Simulation summary

Compound & Case & Method & Remark & Result \\
\hline
α-cristobalite SiO2(101) with 4.9 single silanols per nm² & O atom (bonded to C and Ga; accepting 2 H bonds from O) of intact adsorbed GaMe2(OiPr), coverage 0.61 per nm² & PBEsol ΔSCF on r²SCAN+rVV10 geometries & its lab check passed, but had no case like this & core-level O 1s binding energy (from the vacuum level of the adsorbate-free surface, calibrated to one measured line) 536.96 eV; core-level O 1s binding-energy shift (relative to the substrate's own line) -0.98 eV \\
aminated (001) surface of monoclinic HfO$_2$ with 3.8 bridging NH$_2$ and 3.8 bridging OH groups per nm² & surface O atom (bonded to 2 Hf; accepting an H bond from N; 0.9 Å below the adsorbate-free surface's top heavy atom) beside reacted Sn(NMe2)4 (turned into C8H25N4Sn (with H from the slab, on Hf and N)), surface concentration Γ = 0.95 nm⁻² & r²SCAN ΔSCF on r²SCAN+rVV10 geometries & its lab check passed, but had no case like this; the surface is metastable, as it has a lower form; other products may be lower & core-level O 1s binding energy (from the vacuum level of the adsorbate-free surface, calibrated to one measured line) 533.93 eV; core-level O 1s binding-energy shift (relative to the substrate's own line) -0.78 eV; initial-state part of the O 1s shift (relative to the substrate's own line) -0.69 eV; final-state (screening) part of the O 1s shift (relative to the substrate's own line) -0.09 eV \\
hydroxyl-covered wurtzite-type ZnO(0001) bearing 5.6 bridge-bonded OH groups per square nanometer & surface O atom (bonded to H and Zn, and to Sn of the adsorbate; 0.7 Å above the adsorbate-free surface's top heavy atom) beside the adsorbed product of the step O-Sn(OMe)3* + H2O → O-Sn(OH)(OMe)2* + MeOH (earlier: Sn(OMe)4 monomer binds at O-H and loses OMe as MeOH), surface concentration Γ = 0.92 nm⁻² & HSE06 ΔSCF on r²SCAN+rVV10 geometries & its lab check passed, but had no case like this; the slab has an unscreened polarization field; the slab's own field lowers the top's lines by roughly 0.2 eV against the substrate's; the product may have lower forms & core-level O 1s binding energy (from the vacuum level of the adsorbate-free surface, calibrated to one measured line) 535.31 eV; core-level O 1s binding-energy shift (relative to the substrate's own line) 2.20 eV \\
bare monoclinic-phase ZrO$_2$ ($\bar{1}$11) substrate & surface O atom (bonded to 2 Zr, and to C of the adsorbate; 0.1 Å above the adsorbate-free surface's top heavy atom) beside intact adsorbed hexafluorobutadiene, surface concentration Γ = 0.75 nm⁻² & r²SCAN ΔSCF on r²SCAN+rVV10 geometries & its lab check passed, but had no case like this; at best metastable, as a reacted form is lower & core-level O 1s binding energy (from the vacuum level of the adsorbate-free surface, calibrated to one measured line) 537.12 eV; core-level O 1s binding-energy shift (relative to the substrate's own line) 1.97 eV; initial-state part of the O 1s shift (relative to the substrate's own line) 0.79 eV; final-state (screening) part of the O 1s shift (relative to the substrate's own line) 1.18 eV \\